[r²SCAN ΔSCF] wurtzite AlN, Os_Al center, charge +1, atom: Al with 4 N at 1.88 to 1.99 Å, 4.7 Å from the defect (remark: such values missed their lab check, which had only other elements): ΔE_B(Al 2p) relative to the perfect crystal = 0.66 eV, initial-state contribution to the Al 2p core-level shift relative to the perfect crystal = 0.72 eV, final-state contribution to the Al 2p core-level shift relative to the perfect crystal = -0.06 eV
[HSE06+rVV10 on r²SCAN+rVV10 geometries] one Y atom on free-standing monolayer 1H-MoS2 with one S vacancy in the upper face, where it lands from above, in a periodic sheet of 80 atoms: highest occupied molecular orbital (HOMO) energy with respect to the vacuum on the atom's side of the sheet = -5.30 eV, LUMO energy relative to the vacuum level on the atom's side = -4.29 eV
[optB88-vdW//r²SCAN+rVV10] bare Ru(0001) slab, reaction [C5H14NSi]* + Hf(OtBu)4 → OtBu* + [C5H14NSi]Hf(OtBu)3* (Hf(OtBu)4 = tetrakis(tert-butoxo)hafnium) at a full inhibitor layer of (dimethylamino)trimethylsilane (bound by SiMe3(NMe2) → SiC5H14N* + ½ H2; 1.9 per nm²), 1.57 nm² periodic slab model (remark: not checked against measurements; a structure isn't fully relaxed; from a constrained structure, not a true saddle): transition-state energy relative to the separated reactants = 1.71 eV, transition-state energy relative to the adsorbed state = 2.51 eV
[r²SCAN on r²SCAN+rVV10 geometries] Si(100)-(2×1) with one NH2 and one H coadsorbed on each dimer in a non-alternating arrangement along the row, reacted SiH2Cl2 (split into ClH4NSi (with NH2 from the slab, with no bond to the surface) and Cl (on Si)), coverage = 0.85/nm2 (remark: other products may be lower): adsorbate-induced VL shift vs. the surface before adsorption = 0.45 eV
[r²SCAN+rVV10] OH-terminated amorphous HfO2 (6.7 OH nm⁻²), I atom (bonded to C, and to Hf of the surface) of intact adsorbed EtI, coverage = 0.84/nm2 (remark: one small patch, and a learned potential made the glass): d(I–C) = 2.18 Å, bond length between adsorbate I and surface Hf = 3.52 Å, height above the topmost non-hydrogen atom of the adsorbate-free surface = -0.8 Å
[HSE06 hybrid DFT] Ge_Ga near the a-Al2O3/a-InGaZnO4 interface, in the amorphous InGaZnO4, 2.2 Å away from interface 1 (remark: one site in one model; shallow levels aren't counted): most stable charge state over the full E_F range of the a-InGaZnO4 bandgap = 1 e
[transition-state theory on rev-vdW-DF2//r²SCAN+rVV10] amorphous Si3N4 with 4.3 NH2 and 4.3 NH per nm², reaction N-H* + Hf(NO3)4 → N-Hf(NO3)3* + HNO3 at a full inhibitor layer of acetic acid (bound by AcOH + NH2* → C2H3O2* + NH3; 4.3 per nm²), 1.16 nm² cell, gas at 10 Pa (remark: not checked against measurements; from a constrained structure, not a true saddle; its edge-sharing tetrahedra may be unusually reactive; one patch of a glass that a learned potential made; the slab has a lower form; with estimated vibrations): Arrhenius activation energy referenced to the adsorbed state at 250 °C = 1.89 eV, log10 of the first-order rate constant for reaction of the adsorbed species, in s⁻¹, at 250 °C = -5.1, common logarithm of the rate coefficient for the reverse process (per second) at 250 °C = 12.6, log10 of the reaction probability at 250 °C = -15.8
[HSE06 hybrid DFT] wurtzite ZnO, Mo_Zn center: zero-phonon line energy E_ZPL for capture of an electron by the defect with charge +3 = 1.30 eV, structural relaxation energy after a defect of charge +3 captures an electron = 0.83 eV, avg. phonon energy (e⁻ capture at q = +3) = 80 meV, classical energy barrier to non-radiative electron capture by the defect in charge state +3 = 0.06 eV
[r²SCAN+rVV10] free-standing ZrO2 slab (parent phase: tetragonal P42/nmc, orientation: (110), cation layers: 6), reference cell for hkl: 3.6 × 3.6 × 5.2 Å, adsorbate loading per face: 2 HF per 26 Å² (remark: not checked against measurements; sensitive to the arrangement of H): absolute value of the vacuum-level discontinuity across the film = 0.00 eV, ionisation energy change ΔIE from the bare film (bulk band-edge reference, two-face average) = -0.51 eV
[DD-PBE0] Cl on O's site in amorphous InGaZnO4 (cooled at 270 K/ps), at an O site originally bonded to Ga at 1.90 Å, Ga at 2.04 Å, In at 2.12 Å, In at 2.30 Å, Fermi level at the conduction band minimum, against ½Cl2 and ½O2 (remark: a learned potential made the glass; not checked against measurements; one site in one model; includes a lasting rearrangement of the glass): formation energy at charge +1 = 2.66 eV
[r²SCAN+rVV10] TiN(111), with a full layer of O in the places of the next N, and H on one O in three, reaction butanal → C4H7O* + H* (by C-H scission), 0.93 nm² cell (remark: not checked against measurements): energy of the adsorbed products relative to the separated reactants = 2.11 eV
[HSE06-D3(BJ)//r²SCAN+rVV10 with a ωB97M-V cluster correction] hydroxylated (0001) surface of α-quartz SiO2 with 9.7 geminal Si-OH groups per nm², etch step (*O)2SiF2 + HBr(g) → (*O)SiBrF2 + *OH (HBr breaking the Si-O back bond), lateral cell size: 1.44 nm² (remark: r2SCAN+rVV10 missed its lab check on barriers): ΔE‡ relative to the adsorbed reactants = 1.81 eV, transition-state energy relative to the separated reactants = 1.30 eV, ΔE‡_rev = 0.57 eV
[r²SCAN+rVV10//rev-vdW-DF2] the reaction SiI* → I* + Si* on Mo(110) precovered with 16.9 Si per nm², 1.12 nm² cell (remark: the same calculation in rev-vdW-DF2 missed its lab check on clean surfaces' barriers; the barrier may be too high, as the path starts above the reactants' lowest state; the saddle has no imaginary mode on a rigid slab): activation barrier for the back reaction starting from separately adsorbed products = 0.31 eV
[r²SCAN + a Boltzmann size-effect model] NiSi (Pmmn), (011) top surface, current along [100], single crystal with fully diffuse surfaces, with the a axis shorter than b (remark: not checked against measurements; its bulk resistivity comes from a calculation that missed its lab check): 295 K resistivity of a square nanowire, 5 nm × 5 nm cross-section = 35.8 micro-ohm cm, 295 K resistivity of a square nanowire, 10 nm × 10 nm cross-section = 24.0 micro-ohm cm, 295 K resistivity of a square nanowire, 20 nm × 20 nm cross-section = 17.6 micro-ohm cm
[DFT (PBEsol)] rock salt-type AlN:Lu (41.7% of cations), 0 GPa, Al28Lu20N48 quasirandom supercell, single configuration (remark: not checked against measurements): unit-cell parameter a = 4.394 Å
[r²SCAN+rVV10] Gd-doped wurtzite GaN with Gd on 8.33% of cation sites, (0001) monodomain film, in-plane biaxial strain +2%, a single quasi-random Ga44Gd4N48 configuration (remark: this method missed its lab check): d33,f (clamped film, out-of-plane) = 4.36 pm/V
[RPBE//rev-vdW-DF2] AlH(CH3)Cl adsorbed on Al/Rh-terminated RhAl(110) (remark: the same calculation in rev-vdW-DF2 missed its lab check): adsorption energy (negative values indicate binding) = -1.88 eV, ΔE_form (ref. Al(s), CH4(g), HCl(g), H2(g)) = -1.88 eV
[ωB97M-V/C-PCM//B3LYP-D4 with no outer waters] aqueous equilibrium [WO4]²⁻ + H3PO4 + H2O ⇌ [WO2(HPO4)(OH)2(H2O)]²⁻, ligand, in any protonation state: phosphate (remark: not checked against measurements, and ωB97M-V/SMD's mean absolute error on binding constants is 8.1 log units): decadic logarithm of K_eq at 25 °C = 13.8
[ωB97M-V//ωB97X-D3(BJ)] gas-phase reaction FeOF⁻ → FeF⁻ + O (remark: not checked against measurements; unsure, as CCSD(T) disagrees): dissociation energy at 0 K = 5.24 eV
[rev-vdW-DF2] reaction Al(EtCp)(CH3)2* → Al(CH3)2* + (EtCp)* on Al/Co-terminated CoAl(110) (remark: this method puts whole depositions too far uphill): Δ_rE for separately adsorbed species = 0.01 eV
[harmonic transition-state theory on RPBE//rev-vdW-DF2] formation of SiH2I* and an adsorbed iodine atom from SiH2I2* on silicon-terminated C49-type TiSi2(021) (Miller indices for a < c < b) (remark: it probably has a faster way to split; the saddle is mainly another motion than the bond's breaking; further bonds break past the saddle): log10(k_rev/s⁻¹) at 300 °C, per site at unit coverages = 0.2, log10 of the reactive uptake coefficient per gas-surface collision at T = 300 °C = -9.3
[transition-state theory on rev-vdW-DF2//r²SCAN+rVV10] (111)-oriented germanium in which every top surface atom carries one H atom, etch step (*Ge)2GeF2 + HF(g) + NH3(g) → (*Ge)GeF3 + *GeH + NH3(g) (HF breaking the Ge-Ge back bond, with NH3 as the proton's relay; once the site has reacted with 1 HF), lateral cell size: 1.25 nm² (remark: r2SCAN+rVV10 missed its lab check on barriers): log10 of the rate constant in s⁻¹ for reaction from the adsorbed state at 25 °C = -11.6, log10 of the rate constant in s⁻¹ for reaction from the adsorbed state at 250 °C = -1.6, log10 of the rate constant in s⁻¹ for reaction from the adsorbed state at 600 °C = 3.8
[r²SCAN+rVV10] Y-doped zinc-blende Al0.75Sc0.25N (2.08% of cations replaced), 0 GPa, Al35Sc12YN48 quasirandom supercell, single configuration: mean net Bader charge of Al = 2.48 e, mean net Bader charge of Sc = 1.86 e, mean net Bader charge of Y = 1.93 e, mean net Bader charge of N = -2.32 e
[ωB97M(2)//PBE0-D3(BJ)] gas-phase reaction GaMe2(NiPr2) → GaMe2(NHiPr) + propene (remark: not checked against measurements): one-step activation enthalpy at 298 K = 277.0 kJ/mol
[r²SCAN ΔSCF on r²SCAN+rVV10 geometries] bare Cu(111), Ge atom (in F3Ge; bonded to 3 F, and to Cu of the surface) of reacted GeF4 (split into F3Ge (on Cu) and F (on Cu)), coverage 1.14 per nm² (remark: its lab check passed, but had no case like this; a 3p hole stands in for the 3d one; other products may be lower): Ge 3d5/2 core-electron binding energy (CEBE) from E_F on a scale anchored to one measured line = 30.46 eV
[rev-vdW-DF2] platinum silicide Pt2Si (I4/mmm), (001) facet, outer planes as cut: Si/Pt2/Si/Pt2 at depths of 0.0/1.5/3.0/4.5 Å, axes: 4.0 × 4.0 × 6.0 Å (remark: not checked against measurements): WF = 5.03 eV [lab value: Pt2Si (I4/mmm): work function = 5.6 eV (approximate mid-value of reported values)]
[r²SCAN+rVV10//rev-vdW-DF2] PdF4 (Fdd2) (remark: not checked against measurements; counts from a falsely ferromagnetic state of an element): enthalpy of formation at 298 K from solid Pd and F2 gas at 1 bar (harmonic approximation) = -1.375 eV per atom
[r²SCAN+rVV10//rev-vdW-DF2] AlH(N(CH3)3) adsorbate on W(110) (remark: the same calculation in rev-vdW-DF2 missed its lab check): ΔE_form (ref. Al(s), CH4(g), NH3(g), H2(g)) = -0.14 eV
[HSE06 + a hydrogenic model with r²SCAN's band mass] tellurobismuthite (Bi2Te3), As_Te center, Wyckoff position 6c, coordinated by 3 Bi and 2 Te at 3.36 Å on average (remark: spin-orbit coupling matters here, and is left out; this method missed its lab check): transition level ε(-/0) measured from the VBM = 0.00 eV, transition level ε(-/0) measured down from the CBM = 0.83 eV
[rev-vdW-DF2 with HSE06 band edges] zinc-blende GaAs (F-43m), Mg on Ga's site, with the pure elements as reservoirs (remark: not checked against measurements): ΔH_f (E_F = E_VBM + E_g/2) = 0.03 eV, favored charge state for the Fermi level at the gap center = -1 e
[RPBE on r²SCAN+rVV10 geometries] single sodium adatom on a suspended pristine graphene membrane (remark: not checked against measurements): through-sheet diffusion barrier from where the atom lands = 12.27 eV
[rev-vdW-DF2] CH2NH on Co/Si-terminated CoSi2(110) (remark: this method missed its lab check): adsorption energy (negative values indicate binding) = -1.94 eV, ΔE_form with CH4, NH3 and H2 gases as the energy reference = 0.47 eV